Simulation summary

PET-MAD-S 1.6 (machine-learned potential) predicts that tetragonal CuIr2Hf in No. 123 has a shear modulus (Hill average) of 89.60 GPa, a Young's modulus (Hill average) of 238.6 GPa, an elastic constant C11 of 301.6 GPa, an elastic constant C12 of 181.9 GPa, an elastic constant C13 of 208.2 GPa and an elastic constant C33 of 332.5 GPa.
EAM (force field) predicts that orthorhombic Cu6Co3TiZr2 in No. 63 (remark: doubtful: it relaxed to a cell whose proportions differ from the given one's by over 8%) has a shear modulus (Hill average) of 24.75 GPa, a Young's modulus (Hill average) of 69.66 GPa, a highest zone-centre vibration of the computed cell of 312.2 cm⁻¹, an energy relative to the Fmmm order of -0.868 meV/atom, a Poisson's ratio (Hill average) of 0.407 and a longitudinal speed of sound in a polycrystal of 4.395 km/s.
MACE-MPA-0 (machine-learned potential) predicts that orthorhombic Au3AgPt2Cr2 in No. 69 has a shear modulus (Hill average) of 47.81 GPa, a Young's modulus (Hill average) of 129.9 GPa, a Poisson's ratio (Hill average) of 0.358, a longitudinal speed of sound in a polycrystal of 3.813 km/s, a transverse speed of sound in a polycrystal of 1.793 km/s and an elastic Debye temperature of 235.3 K.
MACE-MPA-0 (machine-learned potential) predicts that tetragonal Ru4MoTi5 in No. 123 has a shear modulus (Hill average) of 89.05 GPa, a Young's modulus (Hill average) of 233.9 GPa, an elastic constant C11 of 384.7 GPa, an elastic constant C12 of 129.1 GPa, an elastic constant C13 of 114.6 GPa and an elastic constant C33 of 395.2 GPa.
PET-OMAD-S (machine-learned potential) predicts that rhombohedral Al4GaP4As in No. 160 has a shear modulus (Hill average) of 41.34 GPa, a Young's modulus (Hill average) of 105.5 GPa, an elastic constant C11 of 142.7 GPa, an elastic constant C12 of 51.53 GPa, an elastic constant C13 of 42.02 GPa and an elastic constant C33 of 151.2 GPa.
PET-OMat-S (machine-learned potential) predicts that PbCd2HgSe4 in Aem2 has a shear modulus (Hill average) of 6.72 GPa, a Young's modulus (Hill average) of 19.07 GPa, a highest zone-centre vibration of the computed cell of 171.0 cm⁻¹, an energy relative to the I-42m order of 0.330 meV/atom, a Poisson's ratio (Hill average) of 0.419 and a longitudinal speed of sound in a polycrystal of 2.826 km/s.
MACE-MPA-0+D3(BJ) (machine-learned potential) gives monoclinic NbSeBr2 in No. 5 (remark: doubtful: it relaxed to a cell whose proportions differ from the given one's by over 8%) a shear modulus (Hill average) of 25.54 GPa, a Young's modulus (Hill average) of 61.19 GPa and a Poisson's ratio (Hill average) of 0.198.
PET-MAD-S 1.6 (machine-learned potential) predicts that cubic Mo12As3P in No. 202 has a shear modulus (Hill average) of 99.77 GPa, a Young's modulus (Hill average) of 260.6 GPa, an elastic constant C11 of 413.9 GPa, an elastic constant C12 of 128.3 GPa, an elastic constant C44 of 78.24 GPa and a Poisson's ratio (Hill average) of 0.306.
GGA-PBEsol predicts that K2CaH4 in I4/mmm has a shear modulus (Hill average) of 14.72 GPa, a Young's modulus (Hill average) of 35.73 GPa, an elastic constant C11 of 46.66 GPa, an elastic constant C12 of 6.55 GPa and an elastic constant C13 of 9.72 GPa.
PET-OMat-S (machine-learned potential) gives tetragonal Ru2YP2 in No. 129 a shear modulus (Hill average) of 38.42 GPa, a Young's modulus (Hill average) of 107.1 GPa, an elastic constant C11 of 213.7 GPa, an elastic constant C12 of 165.6 GPa, an elastic constant C13 of 124.3 GPa and an elastic constant C33 of 261.6 GPa.
GGA-PBEsol predicts that orthorhombic VGeO4 in No. 59 has a shear modulus (Hill average) of 119.8 GPa, a Young's modulus (Hill average) of 307.7 GPa, a highest zone-centre vibration of the computed cell of 767.1 cm⁻¹, a largest spin moment on one atom of 0.854 μB, an energy relative to the I41md order of 0.688 meV/atom and a Poisson's ratio (Hill average) of 0.284.
PET-OMat-S (machine-learned potential) predicts that trigonal Cd3MgSe2Te2 in No. 156 has a shear modulus (Hill average) of 13.77 GPa, a Young's modulus (Hill average) of 36.98 GPa, an elastic constant C11 of 58.66 GPa, an elastic constant C12 of 32.15 GPa, an elastic constant C13 of 26.04 GPa and an elastic constant C33 of 66.22 GPa.
MACE-MPA-0 (machine-learned potential) gives monoclinic Au3Ag2MgSr in No. 5 (using the CaMgAg2Au3 cell parameters) a shear modulus (Hill average) of 28.57 GPa, a Young's modulus (Hill average) of 77.09 GPa, a Poisson's ratio (Hill average) of 0.349, a longitudinal speed of sound in a polycrystal of 3.378 km/s, a transverse speed of sound in a polycrystal of 1.626 km/s and an elastic Debye temperature of 200.0 K.
PET-MAD-S 1.6+D3(BJ) (machine-learned potential) gives MgCdHgSe3 in C2221 a shear modulus (Hill average) of 14.55 GPa, a Young's modulus (Hill average) of 39.66 GPa, a Poisson's ratio (Hill average) of 0.363, a longitudinal speed of sound in a polycrystal of 3.437 km/s, a transverse speed of sound in a polycrystal of 1.594 km/s and an elastic Debye temperature of 176.5 K.
r²SCAN predicts that rhombohedral SnCoF6 in No. 148 has a shear modulus (Hill average) of 27.22 GPa, a Young's modulus (Hill average) of 62.27 GPa, an elastic constant C11 of 54.94 GPa, an elastic constant C12 of -4.64 GPa, an elastic constant C13 of 28.82 GPa and an elastic constant C33 of 84.84 GPa.
PET-OMat-S (machine-learned potential) predicts that trigonal Hg2Mn4S5Se in No. 156 has a shear modulus (Hill average) of 16.00 GPa, a Young's modulus (Hill average) of 43.74 GPa, an elastic constant C11 of 74.92 GPa, an elastic constant C12 of 44.18 GPa, an elastic constant C13 of 41.91 GPa and an elastic constant C33 of 86.13 GPa.
PET-OMat-S+D3(BJ) (machine-learned potential) predicts that rhombohedral SnLa2Cl2 in No. 166 has a shear modulus (Hill average) of 13.88 GPa, a Young's modulus (Hill average) of 34.90 GPa, an elastic constant C11 of 60.46 GPa, an elastic constant C12 of 17.10 GPa, an elastic constant C13 of 14.77 GPa and an elastic constant C33 of 23.96 GPa.
PET-OMat-S (machine-learned potential) gives CuInSTe in R3m a shear modulus (Hill average) of 14.76 GPa, a Young's modulus (Hill average) of 40.24 GPa, an elastic constant C11 of 72.65 GPa, an elastic constant C12 of 44.94 GPa, an elastic constant C13 of 31.69 GPa and an elastic constant C33 of 80.62 GPa.
PET-OMat-S (machine-learned potential) gives hexagonal RuTiSc in No. 189 a shear modulus (Hill average) of 30.08 GPa, a Young's modulus (Hill average) of 83.30 GPa, an elastic constant C11 of 164.7 GPa, an elastic constant C12 of 98.99 GPa, an elastic constant C13 of 107.5 GPa and an elastic constant C33 of 130.9 GPa.
PET-OMat-S (machine-learned potential) predicts that orthorhombic SnCu2S2Te in No. 44 has a shear modulus (Hill average) of 23.50 GPa, a Young's modulus (Hill average) of 61.98 GPa, a Poisson's ratio (Hill average) of 0.319, a longitudinal speed of sound in a polycrystal of 4.103 km/s, a transverse speed of sound in a polycrystal of 2.116 km/s and an elastic Debye temperature of 247.8 K.
SOGGA predicts that monoclinic antimony trisulfide in No. 11 has a shear modulus (Hill average) of 16.72 GPa, a Young's modulus (Hill average) of 42.12 GPa, a Poisson's ratio (Hill average) of 0.259, a longitudinal speed of sound in a polycrystal of 3.436 km/s and a transverse speed of sound in a polycrystal of 1.958 km/s.
MACE-MPA-0 (machine-learned potential) gives tetragonal RhRuZrMg in No. 111 a shear modulus (Hill average) of 67.63 GPa, a Young's modulus (Hill average) of 176.2 GPa, an elastic constant C11 of 239.5 GPa, an elastic constant C12 of 111.3 GPa, an elastic constant C13 of 95.44 GPa and an elastic constant C33 of 253.3 GPa.
PET-OMat-S (machine-learned potential) gives tetragonal Cu3AgMo2Al2 in No. 99 a shear modulus (Hill average) of 54.49 GPa, a Young's modulus (Hill average) of 145.9 GPa, an elastic constant C11 of 247.5 GPa, an elastic constant C12 of 94.99 GPa, an elastic constant C13 of 130.2 GPa and an elastic constant C33 of 165.8 GPa.
r²SCAN predicts that Cs2NiBr5 in P4/mmm has a shear modulus (Hill average) of 7.42 GPa, a Young's modulus (Hill average) of 18.40 GPa, a largest spin moment on one atom of 0.818 μB, a Poisson's ratio (Hill average) of 0.240, a longitudinal speed of sound in a polycrystal of 2.321 km/s and a transverse speed of sound in a polycrystal of 1.358 km/s.